DFT results

- tetragonal BaScSe<sub>2</sub>F (P4/mmm): r²SCAN energy separation ΔE to the next valence band 1.29 eV
- orthorhombic calcium indium sulfide (Cmcm): r²SCAN energy separation ΔE to the next valence band 0.00 eV
- orthorhombic PbSc<sub>2</sub>S<sub>4</sub> (Pnma): r²SCAN energy separation ΔE to the next valence band 0.00 eV
- trigonal RbTlPtF<sub>6</sub> (P312): r²SCAN energy separation ΔE to the next valence band 0.36 eV
- triclinic Rb<sub>2</sub>SnTe<sub>2</sub>Se (P-1): r2SCAN+rVV10 energy separation ΔE to the next valence band 0.00 eV
- monoclinic Tl<sub>2</sub>TiTe<sub>3</sub>O<sub>12</sub> (C2): r²SCAN energy separation ΔE to the next valence band 0.00 eV
- Rb3KNa2Br6 (C2/m): r2SCAN+rVV10 energy separation ΔE to the next valence band 0.00 eV
- CsHgAsSe3 (P21/c): r2SCAN+rVV10 energy separation ΔE to the next valence band 0.00 eV
- rhombohedral Rb<sub>4</sub>NaI<sub>5</sub> (R-3m): r2SCAN+rVV10 energy separation ΔE to the next valence band 0.02 eV
- orthorhombic BaErAgSe<sub>3</sub> (Cmcm): r2SCAN+rVV10 energy separation ΔE to the next valence band 0.01 eV
- trigonal CaGeWO<sub>6</sub> (P-31c): r²SCAN energy separation ΔE to the next valence band 0.00 eV
- trigonal SrMgZnF<sub>6</sub> (P-31c): r²SCAN energy separation ΔE to the next valence band 0.00 eV